Calculated properties

According to r2SCAN, an Au_Zr center in baddeleyite (zirconium oxide) (lowest-energy configuration for each charge state) (remark: not checked against measurements) has a relaxation volume (charge +2, Fermi level at the valence band top) of -1.0 Å³ and a relaxation volume (charge +2, Fermi level at the conduction band bottom) of -0.8 Å³.
At the r2SCAN level, a B_C center in 4H-silicon carbide (P63mc) (lowest-energy configuration for each charge state) (remark: not checked against measurements) shows a relaxation volume (charge +1, Fermi level at the valence band top) of 4.8 Å³, a relaxation volume (charge +1, Fermi level at the conduction band bottom) of 5.1 Å³, a slope of the formation energy with tensile biaxial strain in the (001) plane (charge +1, Fermi level at the valence band top) of -86 meV/% and a slope of the formation energy with tensile strain under uniaxial stress along [100] (charge +1, Fermi level at the valence band top) of -34 meV/%.